## a-SiO2 (4.1 OH/nm²), inhibitor layer of chlorotrimethylsilane (bound by SiMe3Cl + H* → SiC3H9* + HCl), lateral cell area 1.45 nm², 0.7 molecules per square nanometre
r²SCAN+rVV10 results
remark: one patch of a glass that a learned potential made; the slab has a lower form; this layer may not form
slab HOMO energy vs. vacuum: -7.61 eV
E_LUMO of the slab relative to E_vac: -1.81 eV

## hydroxylated (-111) surface of monoclinic HfO2 (2.3 μ1-OH and 2.3 bridging OH per nm²) with 1.5 HF per nm² adsorbed, cell area 1.31 nm²
HSE06//r²SCAN+rVV10 results
highest occupied state of the slab relative to the vacuum level: -7.42 eV
conduction band edge position of the slab vs. vacuum: -1.48 eV

## bare wurtzite ZnO(10-10), etch step CH3Cl(g) → CH3 (on 1 O) + Cl (on 2 Zn) (CH3Cl breaking its C-Cl bond), 1.34 nm² cell
r²SCAN+rVV10 results
E_HOMO (slab, before reaction, vs. vacuum): -5.91 eV
lowest unoccupied level of the slab relative to the vacuum level before reaction: -4.68 eV
change Δp in the outward component of the cell's electric dipole moment from the starting surface to the activated complex: -0.04 e Å

## (2×1)-reconstructed Si(001) slab with the remaining surface sites capped by Cl atoms, reaction Ge2H6(g) → Ge2H5* + H* (dissociative adsorption) at the two atoms of one dimer (bare Si and bare Si), simulation cell of area 2.36 nm²
r²SCAN+rVV10 results
remark: its k-points omit Γ, so the gap may be too wide
pre-reaction HOMO level of the slab relative to E_vac: -6.07 eV
slab LUMO energy relative to vacuum before the reaction step: -4.90 eV

## Ge(100)-(2×1), with one H on each dimer atom, etch step (*Ge)2(*GeH)GeH + HF(g) → (*Ge)2(*GeH)GeF + H2(g) (HF replacing H), 1.28 nm² cell
r²SCAN+rVV10 results
remark: its k-points omit Γ, so the gap may be too wide
E_HOMO (slab, before reaction, vs. vacuum): -4.92 eV
lowest unoccupied level of the slab relative to the vacuum level before reaction: -3.54 eV
highest occupied energy level of the slab relative to vacuum after the reaction step and removal of any gaseous product: -5.22 eV

## amorphous Si2N2O with 1.7 NH2, 3.4 OH and 3.4 NH per nm², reaction NH2* + aniline → NHPh* + NH3 (surface group's replacement), simulation cell of area 1.18 nm²
r²SCAN+rVV10 results
remark: one patch of a glass that a learned potential made
pre-reaction HOMO level of the slab relative to E_vac: -5.58 eV
slab LUMO energy relative to vacuum before the reaction step: -1.15 eV

## amorphous Al2O3 with 7.2 OH per nm², inhibitor layer of (dimethylamino)dimethyl(3,3,3-trifluoropropyl)silane (bound by SiMe2(C2H4CF3)(NMe2) + H* → SiC5H10F3* + C2H7N), 1.11 nm² cell, 0.9 molecules per nm²
r²SCAN+rVV10 results
remark: one patch of a glass that a learned potential made; the slab has a lower form
slab HOMO energy vs. vacuum: -6.52 eV
E_LUMO of the slab relative to E_vac: -1.88 eV

## Si0.5Ge0.5(100)-(2×1), with one H on each dimer atom, after adsorbing 1.6 HCl per nm², 1.23 nm² cell
HSE06//r²SCAN+rVV10 results
remark: a rebuilt layer, which a real surface needn't reach; one random arrangement of the alloy; r2SCAN+rVV10 missed its lab check on level shifts
highest occupied state of the slab relative to the vacuum level: -5.63 eV
conduction band edge position of the slab vs. vacuum: -3.75 eV